rhombohedral Zr₃Pb₂C₂ (zirconium lead carbide) [R3̄m, rhombohedral] / r2SCAN / formation energy -0.69 eV/atom
tetragonal Na-Bi compound NaBi₂ [P4̄2₁m, tetragonal] / r2SCAN+rVV10 / volume 34.4 Å³/atom
tetragonal RbNiO₂ (rubidium nickel oxide) [I4̄2d, tetragonal] / r2SCAN+U / volume 16.0 Å³/atom
monoclinic InTeI [P2₁/c, monoclinic], Zn_In / r2SCAN+rVV10, against HSE06's band edges / defect's acceptor level, above the valence-band top 0.75 eV / defect's deepest level, from the nearer band edge 0.75 eV